Simulation summary

Ru(cyclo[CH2CHCHCHCHCH])(cymene) adsorbed on Ru(0001), cymene: p-cymene
functional: rev-vdW-DF2
remark: this method missed its lab check
energy of formation from Ru(s), CH₄(g) and H₂(g): 12.11 eV

Rh(hfac)(CO) adsorbed on Rh(211), hfac: hexafluoroacetylacetonate
functional: r²SCAN+rVV10//rev-vdW-DF2
remark: the same calculation in rev-vdW-DF2 missed its lab check; the slab's lower magnetic state isn't used
energy of formation from Rh(s), CH₄(g), H₂O(g), HF(g) and H₂(g): 9.58 eV

substitutional F at the O site in amorphous InGaZnO₄, site mean, EF set to the CBM, μ values = ½E(F₂) and ½E(O₂)
functional: HISS
remark: a learned potential made the glass; not checked against measurements; some sites trap no further electrons; some of its traps are shallow in r2SCAN, and may ionise in a larger cell
formation energy in charge state -1: 0.59 eV

Mo(CH₂CHCH) adsorbed on the Mo(110) surface
functional: r²SCAN+rVV10//rev-vdW-DF2
remark: the same calculation in rev-vdW-DF2 missed its lab check
energy of formation from Mo(s), CH₄(g) and H₂(g): 3.06 eV

PF₂ on Si-terminated CoSi₂(111)
functional: RPBE//rev-vdW-DF2
remark: the same calculation in rev-vdW-DF2 missed its lab check
formation energy relative to HF(g), PH₃(g) and H₂(g): -0.73 eV

CHCHCHCHCH on Al-terminated θ-CuAl₂(001)
functional: optB88-vdW//rev-vdW-DF2
remark: the same calculation in rev-vdW-DF2 missed its lab check
formation energy referenced to gas-phase CH₄ and H₂: 4.92 eV

an interstitial N2 molecule in amorphous In-Ga-Zn oxide (In:Ga:Zn = 4:1:1), at a site beside a void where it rests at charge 0 as an N2 molecule, with N bonded to Zn at 2.42 Å, and N bonded to no metal, Fermi level at the conduction band minimum, against N2 gas
functional: HISS
remark: a learned potential made the glass; not checked against measurements; without dispersion; one site in one model
formation energy in charge state 0: 1.08 eV